Calculated properties

Compound; Case; Theory; Remark; Result
CCCHCCHCC adsorbed on Ru(10-15); -; r2SCAN+rVV10//rev-vdW-DF2; the same calculation in rev-vdW-DF2 missed its lab check; ΔEf [CH4(g)/H2(g) reference] 8.06 eV
gaseous FeH(CO)3⁻; triplet, anion of: tricarbonylhydridoiron; ωB97X-D3(BJ); a ground state's spin is unsure; "ZPE 0.768 eV; lowest harmonic vibrational wavenumber 68 cm^-1; highest harmonic frequency ω_max 2065 cm^-1"
second transition state in the aqueous cleavage of the Si-O bond of Si(OH)3-OSiH3 (a cluster model of SiO2) by OH⁻ with N(CH3)4⁺; "3 further explicit waters, etchant at 1 mol/L, its parts already together, associative path; at this point: Si-O breaks"; B3LYP-D4/C-PCM; -; "Si–O_LG distance (LG: leaving group) 2.292 Å; magnitude of the unstable-mode frequency 197 cm^-1"
F on O's site in amorphous In2O3; charge +1, as a fluoride ion, with F bonded to In at 2.23 Å, In at 2.28 Å, In at 2.30 Å; r2SCAN meta-GGA; a learned potential made the glass; "ω_max of the defect (harmonic, host fixed) 351 cm^-1; Bader charge of that F -0.81 e"
Sn at the (210)[001] Σ5 STGB of bcc Mo; substituted for Mo, areal solute concentration 1.13 atoms/nm²; r2SCAN meta-GGA; -; "shortest tin-molybdenum distance 2.88 Å; Bader charge on the tin solute -0.25 e; additional expansion perpendicular to the boundary plane vs. the clean boundary 0.04 Å"
gaseous SiMe2F2; name: difluorodimethylsilane; binary-encounter-Bethe (BEB) theory on Hartree-Fock orbitals with an ωB97M-V threshold; not checked against measurements; "total electron ionization cross section at 100 eV 9.59 Å²; total electron ionization cross section at 200 eV 8.07 Å²; total electron ionization cross section at 500 eV 4.97 Å²; total electron ionization cross section at 1000 eV 3.08 Å²"
F on O's site in amorphous In-Ga-Zn oxide (In:Ga:Zn = 2:1:3); at an O site originally bonded to Ga at 1.87 Å, Zn at 1.97 Å, Zn at 2.02 Å, Zn at 2.20 Å, Fermi level at the conduction band minimum, against ½F2 and ½O2; HSE06 hybrid DFT; "a learned potential made the glass; not checked against measurements; one site in one model"; charged-state formation energy (q = +1) -1.30 eV
gaseous TaCl5(thf)⁻; doublet, anion of: pentachloro(tetrahydrofuran)tantalum; ωB97X-D3(BJ); -; "highest Hirshfeld atomic spin density on any Cl atom 0.07; Hirshfeld spin population on the tetrahydrofuran ligand 0.03"
amorphous In-Zn oxide (In:Zn = 2:1); O atom (of those within 4 Å) whose 1s level changes most at an O vacancy holding one H (charge +1); r2SCAN ΔSCF; "not checked against measurements; a learned potential made the glass; some sites include a lasting rearrangement of the glass"; 1σ scatter in ΔEB(O 1s) over 6 sites 0.30 eV
surface reaction CFO_ads → CO_ads + F_ads on single-crystal Ir(111); -; harmonic transition-state theory on rev-vdW-DF2; this method missed its lab check on barriers; "log10(k1/s⁻¹), forward step, T = 200 °C 10.3; log10(k1/s⁻¹), forward step, T = 300 °C 10.9; log10(k1/s⁻¹), forward step, T = 400 °C 11.3; log10(k_rev/s⁻¹) at 300 °C, per site at unit coverages 3.9"
a 4-layer stack of MoS2 in AbA BcB CbC BaB stacking; sites lettered from the bottom, anions in capitals; optB86b-vdW; not checked against measurements; "interlayer gap d between layers 1 and 2 from the bottom, measured between facing atomic planes 3.036 Å; interlayer gap d between layers 2 and 3 from the bottom, measured between facing atomic planes 3.057 Å; interlayer gap d between layers 3 and 4 from the bottom, measured between facing atomic planes 3.037 Å"
NH2 adsorbed on the Si-terminated (10-11) surface of hexagonal MoSi2; -; optB88-vdW//rev-vdW-DF2; the same calculation in rev-vdW-DF2 missed its lab check; ΔEf [NH3(g)/H2(g) reference] -1.27 eV